DFT results

Q: What does r²SCAN give for an O atom (neighbours Ga at 1.87 Å (which has 4 O), In at 2.11 Å (4 O), In at 2.13 Å (5 O); 3.18 Å from the defect) at an O vacancy (charge +1; the missing O was bonded to 3 In and 1 Ga; nearest metals In at 2.0 Å, In at 2.3 Å, In at 2.5 Å, Ga at 2.7 Å and Zn at 3.5 Å) in amorphous InGaZnO4 of low density (4.75 g/cm³) (remark: not checked against measurements; a learned potential made the glass; this form is never the stable one in HSE06)?
A: The ¹⁷O isotropic hfcc is -38.2 MHz, the smallest-magnitude principal component of the oxygen-17 hyperfine interaction is -25.5 MHz, the ¹⁷O hyperfine principal value (intermediate in magnitude) is -25.8 MHz and the principal ¹⁷O hyperfine coupling constant of largest magnitude is -63.3 MHz.